compound  symmetry  method  bulk modulus K [GPa]
In31MoO32  I4mm  r2SCAN  96
Sr-Pt-Zn compound Sr3Pt3Zn2  Cmcm  r2SCAN  67
LiCdInSe3 (lithium cadmium indium selenide)  Cm  r2SCAN+rVV10  40
Sc2TiCo5B2 (scandium titanium cobalt boride)  P4/mbm  r2SCAN  178
La-Pd-Cu compound La2Pd5Cu5  Cmmm  r2SCAN  130
Sr2InRuO6 (strontium indium ruthenium oxide)  P21/c  r2SCAN  160
Co5Ni4  I4/mmm  r2SCAN  224
Nd-Pt compound Nd3Pt2  R-3  r2SCAN+rVV10  76
Heusler Cu2TiIn  Fm-3m  r2SCAN  135
SmPt3B  P4mm  r2SCAN  191
In2BiAs (indium bismuth arsenide)  I-42d  r2SCAN+rVV10  48
LaRu4Ge6 (lanthanum ruthenium germanide)  I-42m  r2SCAN  153
Y-Co-Zn compound Y2Co2Zn  Immm  r2SCAN  86
LaY15Pt16P16 (lanthanum yttrium platinum phosphide)  Fmm2  r2SCAN  136
Ta-W compound TaW5  Cmmm  r2SCAN  301
EuSbO4  P21/c  r2SCAN+rVV10  159